DFT results

At the r2SCAN+U level, double perovskite Ba₂CoReO₆ shows a magnetic moment of 0.20 μ_B/atom.

At the DFT-r2SCAN level, orthorhombic Ba₃U₂O₄N₃ (space group Immm, No. 71) shows a magnetic moment of 0.00 μ_B/atom.

At the DFT-r2SCAN level, hexagonal Ti₃Pt₂Ga₃ (space group P6̄2m, No. 189) shows a magnetic moment of 0.04 μ_B/atom.

According to DFT-r2SCAN, orthorhombic KCdPdF₆ (space group Imma, No. 74) has a magnetic moment of 0.00 μ_B/atom.

At the r2SCAN+rVV10 level, Ag2NpBr5 (space group P1) shows a magnetic moment of 0.50 μ_B/atom.

According to DFT-r2SCAN, orthorhombic LiAc₂NpS₅ (space group Cmc2₁, No. 36) has a magnetic moment of 0.00 μ_B/atom.

At the r2SCAN+rVV10 level, tetragonal Sr₆As₃O₂ (space group I4/mmm, No. 139) shows a magnetic moment of 0.00 μ_B/atom.

According to DFT-r2SCAN, NaHgF4 (space group C2/m) has a magnetic moment of 0.00 μ_B/atom.

According to r2SCAN+rVV10, rhombohedral Cs₃Bi₃USe₈ (space group R3̄m, No. 166) has a magnetic moment of 0.00 μ_B/atom.

At the DFT-r2SCAN level, rhombohedral CuPd₃O₆ (space group R3, No. 146) shows a magnetic moment of 0.10 μ_B/atom.

According to r2SCAN+rVV10, C10H10CuN6O6 (space group P-1) has a magnetic moment of 0.03 μ_B/atom.

At the DFT-r2SCAN level, Ti2VAu (space group P4/mmm) shows a magnetic moment of 0.00 μ_B/atom.

At the r2SCAN+rVV10 level, tetragonal LaYBi (space group I4/mmm, No. 139) shows a magnetic moment of 0.18 μ_B/atom.

At the r2SCAN+rVV10 level, orthorhombic Cs₂VAt₅ (space group Fmm2, No. 42) shows a magnetic moment of 0.00 μ_B/atom.

At the r2SCAN+U level, tetragonal Ra₂CuSi₂O₇ (space group P4̄2₁m, No. 113) shows a magnetic moment of 0.00 μ_B/atom.

At the r2SCAN+rVV10 level, Ba2ScNpSe6 (space group P21/c) shows a magnetic moment of 0.00 μ_B/atom.